Formula & Symmetry & Functional & Remark & Result \\
\hline
rhombohedral Ir3S8 & R-3, #148 & r²SCAN+rVV10 & - & elongation of the equilibrium shape 1.11; flatness of the equilibrium shape 1; share of the equilibrium shape on its main form of face 33 %; mean surface energy of the equilibrium shape 1.125 J/m²; formation energy of a 5 nm particle -0.315 eV per atom; sphericity of the equilibrium shape 0.96 \\
LaAl2Si2 & P-3m1 & r²SCAN+rVV10 & - & elongation of the equilibrium shape 1; flatness of the equilibrium shape 1.026; mean surface energy of the equilibrium shape 1.01 J/m²; formation energy of a 5 nm particle -0.282 eV per atom; sphericity of the equilibrium shape 0.92 \\
La2Hf2O7 pyrochlore & - & r²SCAN+rVV10 & - & elongation of the equilibrium shape 1; flatness of the equilibrium shape 1; mean surface energy of the equilibrium shape 1.46 J/m²; formation energy of a 5 nm particle -3.733 eV per atom; sphericity of the equilibrium shape 0.921 \\
hexagonal Fe3GaSi2 & P6/mmm, #191 & DFT-r2SCAN & - & elongation of the equilibrium shape 1.15; flatness of the equilibrium shape 1; share of the equilibrium shape on its main form of face 40 %; mean surface energy of the equilibrium shape 1.957 J/m²; formation energy of a 5 nm particle -0.001 eV per atom; sphericity of the equilibrium shape 0.95 \\
Hf2Ga2Al & Fdd2 & DFT-r2SCAN & - & elongation of the equilibrium shape 1.09; flatness of the equilibrium shape 1.03; share of the equilibrium shape on its main form of face 23 %; mean surface energy of the equilibrium shape 1.831 J/m²; formation energy of a 5 nm particle -0.319 eV per atom; sphericity of the equilibrium shape 0.97 \\
NiMn2S4 & Fd-3m & DFT-r2SCAN & with most of the surface rearranged & elongation of the equilibrium shape 1; flatness of the equilibrium shape 1; mean surface energy of the equilibrium shape 0.511 J/m²; formation energy of a 5 nm particle -0.744 eV per atom \\
monoclinic Pd5Te2 & C2/m, #12 & DFT-r2SCAN & with most of the surface rearranged & elongation of the equilibrium shape 1.06; flatness of the equilibrium shape 1.049; formation energy of a 5 nm particle -0.180 eV per atom \\
Fe5IrSi2 & P-4m2 & DFT-r2SCAN & - & elongation of the equilibrium shape 1.026; flatness of the equilibrium shape 1; mean surface energy of the equilibrium shape 2.16 J/m²; formation energy of a 5 nm particle -0.100 eV per atom; sphericity of the equilibrium shape 0.95 \\